formula & space group & case & method & remark & result \\
\hline
wurtzite gallium nitride & P6₃mc & Zn_Ga-Zn_Ga, charge 0, spin 1, about Cs symmetry, nucleus: N with 3 Ga at 1.92 to 1.94 Å and 1 Zn at 2.02 Å, 3.21 Å from the atom with the most spin, mean of 2 alike & r2SCAN on HSE06 geometries & probably depends on the cell's size; the sign means little, as η is near 1 & ¹⁴N nuclear quadrupole coupling constant 0.30 MHz \\
HfO2 & Pca21 & N on O's site next to Ti on Hf's site, charge 0, spin 1/2, on the O site with 3 Hf at a mean 2.10 Å, about C1 symmetry, nucleus: N with 1 Ti at 1.94 Å and 2 Hf at 2.26 Å, part of the defect and with the most spin & r2SCAN on HSE06 geometries & this charge is never the stable one; the electron may be partly the host's own & ¹⁴N nuclear quadrupole coupling constant 5.38 MHz; atomic spin population (Voronoi partitioning) 0.824 electrons \\
sinoite (disilicon dinitride oxide) & - & N_O-N_O, charge -1, spin 1/2, about Cs symmetry, nucleus: N with 2 Si at 1.62 Å, part of the defect, 4.02 Å from the atom with the most spin & r2SCAN on HSE06 geometries & this charge is never the stable one & ¹⁴N nuclear quadrupole coupling constant 0.64 MHz; atomic spin population (Voronoi partitioning) 0.026 electrons \\
m-zirconia & - & N_O-La_Zr, charge -1, spin 1/2, on the O site with 4 Zr at a mean 2.21 Å, about C1 symmetry, nucleus: N with 3 Zr at 2.19 to 2.28 Å and 1 La at 2.44 Å, part of the defect and with the most spin & r2SCAN on HSE06 geometries & this charge is never the stable one & ¹⁴N nuclear quadrupole coupling constant 5.54 MHz; atomic spin population (Voronoi partitioning) 0.793 electrons \\
β-Si3N4 & P63/m & Re on Si's site, charge +1, spin 1, about Cs symmetry, nucleus: N with 2 Si at 1.73 to 1.74 Å and 1 Re at 1.90 Å, 1.9 Å from the atom with the most spin, mean of 2 alike & r2SCAN on HSE06 geometries & - & ¹⁴N nuclear quadrupole coupling constant -1.68 MHz; atomic spin population (Voronoi partitioning) 0.149 electrons \\
wurtzite aluminum nitride & P6₃mc & V_N-Ga_Al, charge 0, spin 1/2, about C1 symmetry, nucleus: N with 3 Al at 1.86 to 1.88 Å and 1 Ga at 1.97 Å, 1.97 Å from the atom with the most spin & r2SCAN on HSE06 geometries & - & ¹⁴N nuclear quadrupole coupling constant 1.07 MHz; atomic spin population (Voronoi partitioning) 0.051 electrons \\
h-BN & P63/mmc & C on N's site next to interstitial H, at the measured lattice, charge -1, spin 1/2, about C3v symmetry, nucleus: N with 3 B at 1.43 to 1.48 Å, 2.3 Å from the atom with the most spin, mean of 3 alike & r2SCAN on HSE06 geometries & this charge is never the stable one & ¹⁴N nuclear quadrupole coupling constant -0.39 MHz; atomic spin population (Voronoi partitioning) 0.016 electrons \\